Calculated properties

When the reaction HBr(g) → Br(surface) + 1/2 H2(g) on Br/Rh(111) with 8.0 Br atoms nm⁻² adsorbed on the originally clean surface (0.75 nm² cell) is calculated with RPBE//r2SCAN+rVV10 (remark: r2SCAN+rVV10 missed its lab check; r2SCAN+rVV10's magnetism here may be an artefact), the average ΔE of reaction over the coverage range from zero to the present coverage is -0.50 eV.
When an O atom (bonded to 1 In and 3 Zn; 3.51 Å from the defect) at an O vacancy (charge +2; the missing O was bonded to 2 In and 2 Zn; nearest metals Zn at 2.1 Å, In at 2.4 Å, Zn at 2.5 Å, In at 2.7 Å and In at 3.2 Å) in amorphous In-Zn oxide (In:Zn = 2:1) is calculated with LAK on r2SCAN geometries (remark: such values missed their lab check; a learned potential made the glass; the sign means little, as η is near 1), the ¹⁷O quadrupole coupling C_Q (eQV_zz/h) is -2.14 MHz.
We ran RPBE on r2SCAN+rVV10 geometries on an orthorhombic (Pca2_1) HfO2(001) ferroelectric capacitor with Mo(110) electrodes at zero bias (8 cation planes thick, bcc Mo strained to fit the film, abrupt single-domain model, polarization counted from cubic fluorite, with 1/2 H added for each outermost cation at its top interface, polarized toward the top interface) (remark: not checked against measurements) and found that its normal component of the electric field within the film (negative if directed against the polarisation) is 1.8 MV/cm.
When the band of the rock of CH3 bonded to N (mixed with the rock of CH3 bonded to C; the higher in wavenumber of 2 such; 3 modes per cell) at the reacting site after the step N-H* + Hf(NEtMe)4 → N-Hf(NEtMe)3* + HNEtMe on AlN(10-10) passivated with one NH2 group on every outermost Al and one H atom on every outermost N (0.9 nm² cell) is calculated with PBEsol (remark: the product may have lower forms), the intensity-weighted centroid of the harmonic frequencies is 1197 1/cm.
When a pair made of a silicon-for-boron substitution and a carbon-for-nitrogen substitution in hexagonal BN (at the measured lattice, charge +1, spin 1/2, about Cs symmetry, nucleus: B with 3 N at 1.44 to 1.46 Å, 2.79 Å from the atom with the most spin) is calculated with HSE06, the CQ(¹¹B) is 3.76 MHz, the quadrupolar asymmetry parameter ηQ is 0.04, the ∫(ρ↑ − ρ↓) dV over the atom's Voronoi cell is 0.008 electrons and the net p-electron spin within the atom's projector augmented-wave sphere is 0.005 electrons.
We ran HSE06 on an N vacancy near the interface of HfO2 on GaN(0001) (3.5 Å into the GaN from interface 2, the N face, (000-1), of GaN against HfO2, at a site bonded to 4 Ga) (remark: one site in one model) and found that its net spin magnetic moment in charge state +2 is 1 Bohr magnetons, its minimum gallium–gallium separation across the vacancy in the +2 charge state is 3.37 Å and its Hirshfeld spin population of the most spin-polarized atom, Ga, charge state +2 is 0.19 Bohr magnetons.
We ran PBE0-D3(BJ)//ωB97X-D3(BJ) on the reactant complex of the gas-phase oxidative addition Ir(Me-amd)(CO)2 + SiH2Cl2 → Ir(Me-amd)(SiH2Cl)Cl(CO)2 (singlet; Me-amd: N,N'-dimethylacetamidinate) (remark: not checked against measurements) and found that its H(298 K) − ΣH(free reactants, 298 K) is -24.5 kJ/mol.
We ran HSE06-D3//r2SCAN+rVV10 on ZrCl4 adsorbed on fluorinated anatase TiO2(001), with 4.7 terminal F per nm² (coverage 0.78 per nm², intact) (remark: not checked against measurements; the real surface's reconstruction is left out) and found that its adsorption energy, negative when adsorption is favourable is -2.26 eV.
We ran rev-vdW-DF2 on the band of the Si-O stretch of OH bonded to Hf and Si (one mode per cell) at the reacting site after the step Hf-O-H* + Hf(NMe2)4 → Hf-O-Hf(NMe2)3* + HNMe2 (earlier: HfCl4 binds at O-H and loses Cl as HCl, then H2O replaces the grafted group's Cl with OH, releasing HCl (three times)) on (101) surface of α-cristobalite SiO2 with 4.9 Q³ silanols/nm² (1.6 nm² cell) (remark: such values missed their lab check in r2SCAN+rVV10; the product may have lower forms) and found that its harm. freq. is 828 1/cm.
We ran LDA on cubic rocksalt (B1) AlN with lithium and tantalum substituting 4.17% and 4.17% of the cations, respectively (stress-free, one quasi-random Al44Li2Ta2N48 cell) (remark: not checked against measurements) and found that its lattice constant a is 4.040 Å.
We ran HSE06 on r2SCAN+rVV10 geometries on Si-doped polar orthorhombic (Pca2_1) Hf0.5Zr0.5O2 with Si on 3.12% of the cation sites and uncompensated vacancies on 3.12% of the O sites (stress-free, one quasi-random Zr16Hf15SiO62 cell, uniform polarization reversal with oxygen crossing the cation planes, through Pbcm) and found that its computed bandgap (at the transition state) is 2.57 eV.
When Al/Ru-terminated RuAl(110) with adsorbed CH2CCHC(CH)O is calculated with rev-vdW-DF2, the sum of net atomic Bader charges over the adsorbate is -1.97 e, the adsorption-induced work function change at a coverage of one adsorbate per 1.01 nm² is -0.17 eV and the highest harmonic wavenumber of the adsorbate is 3004 1/cm.
We ran PBE0-D3(BJ)/SMD//B3LYP-D4 on wet-chemical oxidation of the Si-C bond of Si(OSiH3)2(OH)-CH3 (low-k organosilicate cluster model) by aqueous CH3CO3H (3 further explicit waters, etchant at 1 mol/L, multistep oxidation) (remark: this method missed its lab check; the change with temperature is unreliable) and found that its log10 of the reaction rate per bond in 1/s from the Eyring equation at 80 °C with 1 M etchant is -9.4.
We ran r2SCAN molecular dynamics on the recoil ejection of HfS from the surface of reconstructed m-HfO2(001) (initially bare) with 2.8 O→S substitutions per nm² (kick along the outward normal to the group HfS as a whole with ligands that it shared with its neighbours, which has 4 Hf-O, 1 Hf-S and 1 S-Hf bonds to the surface and whose Hf lies 1.16 Å below the highest atom, 1.06 nm² cell at 0 K, one trajectory after a recoil of 18.43 eV) and found that its PE gain (t = 128.03 fs) is 11.80 eV, its PE gain (t = 161.03 fs) is 12.63 eV, its PE gain (t = 201.88 fs) is 12.18 eV and its PE gain (t = 247.37 fs) is 13.28 eV.
We ran optB86b-vdW on r2SCAN geometries on a tungsten-for-silicon substitution in cubic RuSi (Pm-3m, cubic) (remark: not checked against measurements; may not be converged with the cell's size) and found that its defect formation energy of dissolved W, chemical potentials fixed by bulk W and bulk Si is 2.78 eV.
When the reaction H2O(g) → O(surface) + H2(g) on O/Pd(111) with 5.1 O atoms nm⁻² adsorbed on the originally clean surface (0.79 nm² cell) is calculated with RPBE//r2SCAN+rVV10 (remark: r2SCAN+rVV10 missed its lab check; a rebuilt layer, which a real surface needn't reach; its electronic state is in doubt; r2SCAN+rVV10's magnetism here may be an artefact), the average ΔE of reaction over the coverage range from zero to the present coverage is 1.61 eV.
We ran r2SCAN+rVV10//rev-vdW-DF2 on the CHCCHCHC adsorbate on Ir(100) (remark: the same calculation in rev-vdW-DF2 missed its lab check) and found that its energy of formation from CH4(g) and H2(g) is 4.30 eV.
When F-43m ZnTe containing 5.6×10²⁰ cm⁻³ of Ga_Zn defects (3.12% of Zn sites) (periodic array of neutral dopants, at the undoped r2SCAN+rVV10 lattice, no spin-orbit coupling) is calculated with TASK on r2SCAN geometries (remark: not checked against measurements), the computed center of gravity of the minority-spin in-gap impurity band relative to the valence-band maximum is 2.45 eV, the computed bottom of the in-gap minority-spin impurity band, measured from the valence band maximum is 2.15 eV, the computed in-gap IB maximum, E_max − Ev (minority spin) is 2.54 eV, the occupied fraction of the minority-spin impurity band in the gap is 0.0 %, the percentage gallium character of the dopant-induced in-gap band in the minority spin channel is 34 % and the degree of localisation of the minority-spin in-gap impurity band on the atoms neighbouring Ga is 46 %.
When a pair made of a hydrogen interstitial and a phosphorus-for-silicon substitution in zircon-type ZrSiO4 (charge -1, spin 1/2, about C1 symmetry, nucleus: Si with 4 O at 1.62 to 1.63 Å, 3.01 Å from the atom with the most spin) is calculated with PBEsol on HSE06 geometries (remark: this charge is never the stable one; the isotropic part lacks core polarization), the ²⁹Si isotropic hyperfine coupling constant is -0.87 MHz and the b(²⁹Si) (A∥ = a + 2b) is -0.20 MHz.
When Pd on Zn's site in Zn2SnO4 (P4122) (on the 4a site with 6 O neighbours at a mean 2.13 Å) is calculated with r2SCAN with HSE06 band edges, the no-phonon line energy for hole trapping by the defect in charge state +1 is 1.82 eV, the lattice reorganization energy λ (h⁺ capture, initial q = +1) is 1.00 eV, the mean phonon energy ħω for hole capture at q = +1 is 47 meV, the lower bound on the Huang–Rhys factor S for hole capture in charge state +1 is 21.4, the crossing-point barrier for nonradiative multiphonon hole capture by the center in charge state +1 is 0.16 eV and the luminescence band width at room temperature for capture of a hole by the defect with charge +1 is 0.60 eV.
We ran rev-vdW-DF2//r2SCAN+rVV10 on the removal of one surface atom as SiF2(g) on initially bare Si(111)-(2×2) adatom–rest-atom surface after adsorption of 3.9 HF per nm² (1.53 nm² cell) (remark: not checked against measurements; a rebuilt layer, which a real surface needn't reach; an upper bound) and found that its ΔE_removal at the most favorable site found, with any ligands drawn from the surface is 2.14 eV.
We ran binary-encounter-Bethe (BEB) theory on G0W0 levels//ωB97X-D3(BJ) on gaseous WOF4(AsH3) (name: (arsine)tetrafluorooxotungsten) (remark: not checked against measurements) and found that its electron-impact ionisation rate coefficient for Maxwellian electrons at kT = 2 eV is 1.1e-16 m³/s, its electron-impact ionisation rate coefficient for Maxwellian electrons at kT = 3 eV is 1.3e-15 m³/s, its electron-impact ionisation rate coefficient for Maxwellian electrons at kT = 5 eV is 1.2e-14 m³/s and its electron-impact ionisation rate coefficient for Maxwellian electrons at kT = 10 eV is 7.8e-14 m³/s.
When an osmium-for-aluminum substitution in sapphire (Al2O3) (charge -2, spin 1/2, about C1 symmetry, nucleus: Os with 6 O at 2.08 to 2.39 Å, part of the defect and with the most spin) is calculated with PBEsol on HSE06 geometries (remark: transition-metal guests' couplings missed their lab check; this charge is never the stable one; much of the isotropic part may be the PAW potential's error; the PAW potential made test molecules' isotropic parts too large; the orbital term is left out, and may be large; the isotropic part lacks core polarization), the isotropic part of the ¹⁸⁹Os hyperfine tensor is 975 MHz.
When an O vacancy with added F near the interface of Al2O3 on GaN(0001) (4.8 Å into the amorphous Al2O3 from interface 1, the Ga face, (0001), of GaN against Al2O3) is calculated with HSE06 (remark: one site in one model; a lower state of another sort isn't counted; a lower structure may be missing; not checked against measurements), the F binding energy (positive if bound) relative to interstitial F 5.2 Å into amorphous Al2O3, Fermi level at the VBM of GaN is 2.66 eV and the binding energy of F relative to an interstitial F 5.2 Å into the amorphous Al2O3, EF at the GaN midgap (positive = bound) is 2.66 eV.
We ran r2SCAN on an O atom (neighbours Ga at 1.92 Å (which has 4 O), Ga at 2.15 Å (5 O), In at 2.17 Å (5 O), In at 2.26 Å (6 O)) in amorphous 2:3:1 indium-gallium-zinc oxide (defect-free, quenched sample 7) (remark: not checked against measurements; a learned potential made the glass) and found that its O 1s binding energy shift without final-state effects, relative to the O average in the defect-free film is 0.59 eV.
When a nitrogen-for-oxygen substitution in bixbyite In2O3 (net spin 2 μB at charge +3 and 1 μB at charge +2) is calculated with DD-r2SCAN (remark: from an extrapolated curve; such barriers missed their lab check, and real ones can be far lower), the Eb,n (classical, CC diagram, q = +3 before capture) is 0.01 eV.
We ran PBE0-D3(BJ)/SMD//B3LYP-D4 with no outer waters and a literature proton hydration energy on the aqueous equilibrium [Sc(SO4)(H2O)5]⁺ + H2O ⇌ [Sc(SO4)(OH)(H2O)5] + H⁺ (ligand, in any protonation state: sulfate) (remark: the same calculation in ωB97M-V/SMD missed its lab check; the method's mean absolute error on like measurements is 4.1 log units) and found that its acid dissociation exponent at 25 °C is 7.6.
We ran DD-RSH-CAM on a hydrogen-for-phosphorus substitution in tetragonal AlInP2 (P-4m2, tetragonal) and found that its (0/2+) thermodynamic transition level above the valence band edge is 0.82 eV, its (0/2+) thermodynamic transition level below the conduction band edge is 1.56 eV, its (1-/0) thermodynamic transition level above the valence band edge is 1.77 eV and its (1-/0) thermodynamic transition level below the conduction band edge is 0.61 eV.
We ran PBEsol on rescaled r2SCAN geometries on decohesion between adjacent (101) planes in orthorhombic IrSi (Pnma, orthorhombic) (MnP-type structure, axes b < a < c, cut between atomic planes 0.98 Å apart, with Si outermost on both sides) (remark: not checked against measurements) and found that its Griffith work of fracture after relaxation in a 1×1 in-plane cell (both fracture surfaces together) is 4.12 J m-2, its rigid W_sep (both faces together, unrelaxed) is 4.87 J m-2 and its rigid-block cohesive strength estimated at the separation of maximum traction in r2SCAN is 36.6 GPa.
We ran r2SCAN on a pair made of a boron-for-gallium substitution and an arsenic-for-nitrogen substitution in wurtzite GaN (charge +2, C1 symmetry, local vibrational mode: the 7th highest of 8, in a phonon gap) and found that its squared amplitude of the normalised mass-weighted eigenvector on one N atom at a distance of 1.55 Å from the defect B is 0.24, its squared amplitude of the normalised mass-weighted eigenvector on one N atom at a distance of 1.54 Å from the defect B is 0.23, its KE(defect B)/KE(mode) is 0.15, its squared amplitude of the normalised mass-weighted eigenvector on one N atom at a distance of 1.53 Å from the defect B is 0.13 and its squared amplitude of the normalised mass-weighted eigenvector on one As atom at a distance of 2.16 Å from the defect B is 0.03.
When I-doped wurtzite CdSe (P6₃mc) with I on 1.39% of the Se sites (2.4×10²⁰ cm⁻³) (periodic array of neutral dopants, at the undoped r2SCAN+rVV10 lattice, no spin-orbit coupling) is calculated with TASK on r2SCAN geometries (remark: not checked against measurements), the number of free electrons per dopant atom is 1.
When a pair made of a vanadium-for-silicon substitution and a chlorine-for-carbon substitution in 4H-SiC (P6_3mc, hexagonal) (on the quasi-cubic site of C and the quasi-cubic site of Si, net spin 1 μB at charge +3 and 2 μB at charge +2) is calculated with HISS (remark: such values missed their lab check), the reorganization energy in charge state +3, from the optimized geometry of charge state +2 is 0.54 eV, the dimensionless Huang–Rhys coupling constant S for the defect relaxing in charge state +3 from its charge +2 geometry is 11, the effective phonon frequency ħΩ for charge state +3 in the +3/+2 configuration coordinate diagram is 45 meV, the reorganization energy in charge state +2, from the optimized geometry of charge state +3 is 0.55 eV, the dimensionless Huang–Rhys coupling constant S for the defect relaxing in charge state +2 from its charge +3 geometry is 11 and the effective phonon frequency ħΩ for charge state +2 in the +3/+2 configuration coordinate diagram is 45 meV.